{"formula": "monoclinic PbTi2O5", "sg": "C2", "xc": "r2SCAN", "enthalpy of formation [eV/atom]": -2.84}
{"formula": "Co2TiSi2", "sg": "I4/mmm", "xc": "AM05", "enthalpy of formation [eV/atom]": -0.71}
{"formula": "Mg2LaPt2", "sg": "I4/mmm", "xc": "vdW-DF-cx", "remark": "doubtful: it includes the strain energy of another functional's geometry", "enthalpy of formation [eV/atom]": -0.85}
{"formula": "trigonal RbCdInF6", "sg": "P312", "xc": "r2SCAN", "enthalpy of formation [eV/atom]": -2.75}
{"formula": "Cu2ZrAs2", "sg": "P-3m1", "xc": "PBEsol", "enthalpy of formation [eV/atom]": -0.50}
{"formula": "ScNi5", "sg": "Cmmm", "xc": "PBEsol", "enthalpy of formation [eV/atom]": -0.24}
{"formula": "rhombohedral NaScSe2", "sg": "R-3m", "xc": "AM05", "enthalpy of formation [eV/atom]": -1.65}
{"formula": "ZnGa2SSe3", "sg": "P1", "xc": "PBEsol+D3(BJ)", "enthalpy of formation [eV/atom]": -0.64}